DFT results

- BaCaPdAl [R3m]: r2SCAN+rVV10 width of the hyperbolic region 0.00 eV, ⟨ε_2^inter⟩ (800–2500 nm) 32
- MgIrCuZn [Pmmm]: DFT-r2SCAN width of the hyperbolic region 0.00 eV, ⟨ε_2^inter⟩ (800–2500 nm) 32
- Ca2Au4ZnGe3 [P-4m2]: DFT-r2SCAN width of the hyperbolic region 0.00 eV, ⟨ε_2^inter⟩ (800–2500 nm) 31
- Mg2Rh5CuSi2 [P4/mbm]: DFT-r2SCAN width of the hyperbolic region 0.00 eV, ⟨ε_2^inter⟩ (800–2500 nm) 36
- Ni4GaSi [Pmc21]: DFT-r2SCAN width of the hyperbolic region 0.00 eV, ⟨ε_2^inter⟩ (800–2500 nm) 52
- Ba2Rh6SnAs [R-3]: DFT-r2SCAN width of the hyperbolic region 0.00 eV, ⟨ε_2^inter⟩ (800–2500 nm) 32
- PtAu2 [R-3m]: DFT-r2SCAN width of the hyperbolic region 0.00 eV, ⟨ε_2^inter⟩ (800–2500 nm) 29
- Sr2CuAl [Amm2]: DFT-r2SCAN width of the hyperbolic region 0.18 eV, ⟨ε_2^inter⟩ (800–2500 nm) 24
- Ti2Pd8Au [C2/m]: DFT-r2SCAN width of the hyperbolic region 0.00 eV, ⟨ε_2^inter⟩ (800–2500 nm) 46
- Y3Ni4Al2 [C2/m]: DFT-r2SCAN width of the hyperbolic region 0.00 eV, ⟨ε_2^inter⟩ (800–2500 nm) 37
- NiRhTe4 [P2/m]: r2SCAN+rVV10 width of the hyperbolic region 0.00 eV, ⟨ε_2^inter⟩ (800–2500 nm) 39
- MgPd2Ga8 [C2/m]: DFT-r2SCAN width of the hyperbolic region 0.00 eV, ⟨ε_2^inter⟩ (800–2500 nm) 64
- NiIn6 [P4/mmm]: DFT-r2SCAN width of the hyperbolic region 0.00 eV, ⟨ε_2^inter⟩ (800–2500 nm) 69
- Ba2IrPtAl4 [Amm2]: DFT-r2SCAN width of the hyperbolic region 0.00 eV, ⟨ε_2^inter⟩ (800–2500 nm) 31
- La3Cu11 [Immm]: DFT-r2SCAN width of the hyperbolic region 0.00 eV, ⟨ε_2^inter⟩ (800–2500 nm) 46
- Ga5Sn [Immm]: DFT-r2SCAN width of the hyperbolic region 0.00 eV, ⟨ε_2^inter⟩ (800–2500 nm) 71
- Y4Sc [I4/mmm]: DFT-r2SCAN width of the hyperbolic region 0.00 eV, ⟨ε_2^inter⟩ (800–2500 nm) 26
- Sc5Cu2Bi [I4/mcm]: DFT-r2SCAN width of the hyperbolic region 0.00 eV, ⟨ε_2^inter⟩ (800–2500 nm) 36
- Ca2YMg9 [R-3m]: DFT-r2SCAN width of the hyperbolic region 0.00 eV, ⟨ε_2^inter⟩ (800–2500 nm) 45
- Y2PtGa2 [C2/m]: DFT-r2SCAN width of the hyperbolic region 0.00 eV, ⟨ε_2^inter⟩ (800–2500 nm) 34
- Nb2WRh [P4/mmm]: DFT-r2SCAN width of the hyperbolic region 0.00 eV, ⟨ε_2^inter⟩ (800–2500 nm) 49
- La2IrZn16 [R3m]: DFT-r2SCAN width of the hyperbolic region 0.00 eV, ⟨ε_2^inter⟩ (800–2500 nm) 57
- CaLaPd4Ga2 [P-6m2]: DFT-r2SCAN width of the hyperbolic region 0.00 eV, ⟨ε_2^inter⟩ (800–2500 nm) 27
- Ag8In4Ga [Pmm2]: DFT-r2SCAN width of the hyperbolic region 0.00 eV, ⟨ε_2^inter⟩ (800–2500 nm) 64
- Ti2NbMo3 [Cmmm]: DFT-r2SCAN width of the hyperbolic region 0.00 eV, ⟨ε_2^inter⟩ (800–2500 nm) 40
- LuCuIn [P-62m]: DFT-r2SCAN width of the hyperbolic region 0.03 eV, ⟨ε_2^inter⟩ (800–2500 nm) 34
- Ta8Co [I4/mmm]: DFT-r2SCAN width of the hyperbolic region 0.00 eV, ⟨ε_2^inter⟩ (800–2500 nm) 50
- CaTiPd6 [P4/mmm]: DFT-r2SCAN width of the hyperbolic region 0.00 eV, ⟨ε_2^inter⟩ (800–2500 nm) 22
- La3AsS2 [Immm]: r2SCAN+rVV10 width of the hyperbolic region 0.00 eV, ⟨ε_2^inter⟩ (800–2500 nm) 1.3
- Ag2ZnGa8 [C2/m]: DFT-r2SCAN width of the hyperbolic region 0.00 eV, ⟨ε_2^inter⟩ (800–2500 nm) 73
- Y2IrAl [P21/m]: DFT-r2SCAN width of the hyperbolic region 0.00 eV, ⟨ε_2^inter⟩ (800–2500 nm) 44
- Y2Ni4CuAs3 [P-4m2]: DFT-r2SCAN width of the hyperbolic region 0.00 eV, ⟨ε_2^inter⟩ (800–2500 nm) 32